Compound	Space group	System	Theory	Remark	ΔE relative to the R-3m configuration [meV per atom]
alpha′-CoFe	-	-	r2SCAN+rVV10	doubtful: it includes the strain energy of another functional's geometry	-244.7
ScGaN$_{2}$ (scandium gallium nitride)	Fd-3m	-	GGA-PBE	doubtful: it includes the strain energy of another functional's geometry	5.636
SnGeTe$_{2}$	Imma	-	PET-OMAD-S (machine-learned potential)	-	11.04
AlCu intermetallic	Fd-3m	-	GGA-PBE	-	45.38
WRu intermetallic	Imma	-	LDA+SOC	doubtful: it includes the strain energy of another functional's geometry	-47.36
HfZrC$_{2}$ (hafnium zirconium carbide)	Fd-3m	-	revPBE	doubtful: it includes the strain energy of another functional's geometry	-0.073
MgZnO$_{2}$ (magnesium zinc oxide)	Imma	-	r2SCAN+rVV10	doubtful: it includes the strain energy of another functional's geometry	-1.062
Zr$_{2}$CN	Imma	-	LDA	doubtful: it includes the strain energy of another functional's geometry	-1.858
CoAl	R-3m	C2/m order	optB88-vdW	doubtful: it includes the strain energy of another functional's geometry	-0.003
PbSnS$_{2}$ (lead tin sulfide)	Fd-3m	-	HSE	doubtful: it includes the strain energy of another functional's geometry	0.011
TaNbC$_{2}$ (tantalum niobium carbide)	Imma	-	GGA-PBE	-	1.038
TaWC$_{2}$ (tantalum tungsten carbide)	P4/mmm	-	PET-OMAD-S (machine-learned potential)	-	21.35